Computed values

| Compound | Case | Theory | Remark | Result |
|---|---|---|---|---|
| fcc Cu(111) / Ti-terminated Mn5Si3-type Ti5Si3(10-10) junction | listed from the bottom up, matched at 20:3 surface cells, strained by up to 1.8%, each crystal's close-packed rows turned from the last one's by 3° | LDA + Landauer transport | the same calculation in r2SCAN missed its lab check on sharp joins of pure metals; an idealized interface; its magnetic state is unsure | RA product 3.09 fΩ m²; average electron reflection coefficient, incident from the bottom Cu 82.7 %; mean electron reflection probability, upper Ti$_5$Si$_3$ side 36.4 %; areal Landauer conductance 0.1924 ×10¹⁵ S/m² |
| Σ3 (111)[1-10] symmetric tilt grain boundary in bcc Mo | - | r2SCAN + Landauer transport | this method missed its lab check | RA product 0.785 fΩ m²; mean probability of electron backscattering at the interface 48.7 %; areal Landauer conductance 0.6212 ×10¹⁵ S/m² |
| the fcc Cu(111) / about 10 Å of melt-quenched Ta / fcc Cu(111) junction | the lowest in energy of 3 small samples, listed from the bottom up, close-packed rows parallel, the two leads aligned | r2SCAN + Landauer transport | this method missed its lab check on sharp joins of pure metals; a learned potential made the glass; the film is partly ordered | RA product 2.30 fΩ m²; mean probability of electron backscattering at the interface 71.9 %; areal Landauer conductance 0.3131 ×10¹⁵ S/m² |
| Σ3 (22-1)/(001)[1-10] asymmetric tilt grain boundary in rock-salt TiC | - | LAK + Landauer transport | the same calculation in r2SCAN missed its lab check on pure metals' clean boundaries | RA product 24.4 fΩ m²; ⟨R⟩ for electrons impinging from the (22$\bar{1}$) grain 89.1 %; ⟨R⟩ for electrons impinging from the (001) grain 88.1 %; areal Landauer conductance 0.03635 ×10¹⁵ S/m² |
| [1$\bar{1}$0] symmetric tilt grain boundary Σ17(223) of fcc aluminum | - | PBEsol + Landauer transport | the same calculation in r2SCAN missed its lab check | RA product 0.299 fΩ m²; mean probability of electron backscattering at the interface 30.7 %; areal Landauer conductance 1.025 ×10¹⁵ S/m² |
| fcc Cu(111) / 1 atomic plane of hcp Ru(0001) / fcc Cu(111) junction | listed from the bottom up, matched at 13:12:13 surface cells, strained by up to 1.8%, each crystal's close-packed rows turned from the last one's by 16° then 16°, the two leads aligned | LDA + Landauer transport | the same calculation in r2SCAN missed its lab check on sharp joins of pure metals; an idealized interface; a layer is distorted or partly rebuilt; its magnetic state is unsure; a lower structure may exist | RA product 0.445 fΩ m²; mean probability of electron backscattering at the interface 33.1 %; areal Landauer conductance 0.7434 ×10¹⁵ S/m² |
| the (31-41) twin boundary in WC-type WC | - | LAK + Landauer transport | the same calculation in r2SCAN missed its lab check on pure metals' clean boundaries | RA product 8.94 fΩ m²; mean probability of electron backscattering at the interface 64.7 %; areal Landauer conductance 0.07235 ×10¹⁵ S/m² |
| Si substituting for Ti at the asymmetric 82° grain boundary (-1 3 -2)/(-1 0 1) in C54 TiSi2 | lowest arrangement found, 2.48 antisite atoms per nm², with a the shortest axis and c the longest | r2SCAN + Landauer transport | this method missed its lab check on pure metals' clean boundaries | RA product 2.23 fΩ m²; ⟨R⟩ for electrons impinging from the ($\bar{1}$ 3 $\bar{2}$) grain 58.1 %; ⟨R⟩ for electrons impinging from the ($\bar{1}$ 0 1) grain 59.2 %; areal Landauer conductance 0.2634 ×10¹⁵ S/m² |